1. AlZr4N3 (P63/mmc): the RPA on the bulk modulus (on r²SCAN's orbitals) bulk modulus K calculated within the RPA 192 GPa
2. Fe (I-43m): r²SCAN D<sub>calc</sub> 7.66 g/cc, E<sub>hull</sub> (compound itself excluded from the hull) 97 meV per atom, cohesive energy E<sub>c</sub> 4.57 eV atom⁻¹, electronic density of states at the Fermi level N(E<sub>F</sub>) 0.33 per eV per atom; vs measured: Fe (Im-3m): cohesive energy 99.3 kcal/mol (298 K); Fe (α (bcc), Im-3m): density 7.85 g/cm³
3. Ge<sub>2</sub>Te<sub>3</sub> (C2/m, #12): HSE06 calculated E<sub>g</sub>^dir 1.34 eV
4. Na<sub>2</sub>Se (0001) (P6<sub>3</sub>/mmc, #194): r²SCAN valence band maximum below the vacuum level 3.60 eV
5. mawbyite (PbFe<sub>2</sub>(AsO<sub>4</sub>)<sub>2</sub>(OH)<sub>2</sub>): derived from the RPA on the spins' coupling (on r²SCAN+U's orbitals) energy gain of the best antiparallel spin arrangement over parallel alignment in the random phase approximation 28 meV per magnetic atom
6. Pr<sub>4</sub>FeSn<sub>8</sub> (001) (Pmm2, #25): r²SCAN surface energy γ 0.93 J m⁻²
7. Mo<sub>3</sub>CoB<sub>3</sub> (Cmcm, #63): r²SCAN bulk modulus B 328 GPa
8. GdRhZn<sub>4</sub> (F-43m, #216): r²SCAN+rVV10 net magnetic moment μ 0.00 Bohr magnetons per atom